Calculations on an isolated neutral Ti–In atom pair (lowest-lying state found, measured from the free-atom dissociation limit) with scalar-relativistic MP2 (remark: not checked against measurements) yield an interatomic potential energy U(r) at r = 2.2 Å of 0.701 eV and an interatomic potential energy U(r) at r = 2.4 Å of -0.017 eV.
Calculations on gaseous Se(CF3)2⁺ (doublet, cation of: bis(trifluoromethyl)selenium) with ωB97X-D3(BJ) yield a Hirshfeld charge of the selenium atom of 0.55 e, a Hirshfeld charge on each trifluoromethyl ligand of 0.23 e, a Hirshfeld ρs(Se) of 0.93 and a Hirshfeld spin population on each trifluoromethyl ligand of 0.03.
Calculations on the loss of one H atom from adsorbed CH₃O to the Mo(321) surface, leaving HCHO* and H* with RPBE//rev-vdW-DF2 (remark: not checked against measurements) yield a reaction energy at infinite separation of the adsorbed species of 0.10 eV.
With LAK, we obtain for O interstitial in an electrode/dielectric/electrode stack of amorphous ZrO₂ between TiN(001) (1.9 Å from the outermost electrode layer at interface 1, areal density 8.6×10¹³ cm⁻²) (remark: one site in one model; includes another atom's leaving its site) a Bader electrons gained by the electrode from the defect of -0.05 and a Bader effective charge of the O atom (negative = electrons gained) of -1.32 e.
With CCSD(T)//PBE0-D3(BJ), we obtain for the gas-phase reaction BCl2(NEt2) → BHCl2 + EtN=CHMe (remark: not checked against measurements) a heat of reaction at 298 K (ΔH, negative if exothermic) of 210.7 kJ/mol.
Calculations on the band of the bend of SiH bonded to Ge and two Si (2 modes per cell) at the reacting site after the step SiH3CH3(g) → SiH2CH3* + H* (at the two atoms of one dimer (bare Si and bare Ge)) on clean Si(001)-2×1 (2.4 nm² cell) with DFT (PBEsol) (remark: the product may have lower forms) yield an intensity-weighted harmonic frequency ΣI_iω_i/ΣI_i of 582 cm-1.
Calculations on an extra Al atom in amorphous Ni60Nb40 (relaxed from the largest voids, mean over sites) with DFT (r2SCAN) (remark: not checked against measurements; a learned potential made the glass) yield an E_sol (ref. bulk Al) of -0.39 eV and a dissolution energy at the saddle point of the lowest-barrier hop, relative to bulk Al of 1.21 eV.
Calculations on the gas-phase dissociative electron attachment e⁻ + Sn(tBu)(NMe2) → Sn(NMe2) + tBu⁻ with r2SCAN-D4//ωB97X-D3(BJ) (remark: not checked against measurements) yield a thermochemical onset at 0 K of 1.86 eV.
Calculations on the gas-phase dissociation GaMe3(AsH3) → GaMe3 + AsH3 with B2GP-PLYP-D3(BJ)//ωB97X-D3(BJ) (remark: not checked against measurements) yield a D_0 of 0.30 eV.
Calculations on a single Rh adatom on Rh(111) with a 3:1 Rh:Ag mixed surface layer with transition-state theory on RPBE with PBEsol's prefactor (remark: not checked against measurements; functionals disagree on its spin; the added element's arrangement is assumed) yield a single-path hopping rate in the most favourable direction at 25 °C of 0.0012 s⁻¹, a single-path hopping rate in the most favourable direction at 100 °C of 1.4 s⁻¹, a single-path hopping rate in the most favourable direction at 250 °C of 4400 s⁻¹ and a single-path hopping rate in the most favourable direction at 400 °C of 380000 s⁻¹.
Calculations on slip on (010) with slip vector [001] in IrSi [#62] (interplanar spacing at the slip plane 1.63 Å, lattice parameters b < a < c) with RPBE on r2SCAN geometries (remark: not checked against measurements) yield an unstable stacking fault energy γ_usf with relaxation only normal to the slip plane of 1449 mJ/m².
With B3LYP-D4/C-PCM with no outer waters, we obtain for the aqueous species Cr(C₃H₄N₂)(H₂O)₅³⁺ (octahedral, quartet, ligand bound by 1 ring N, protonated at ring N; ligand, in any protonation state: pyrazole) a harmonic frequency of the highest-energy normal mode of 3787 cm-1.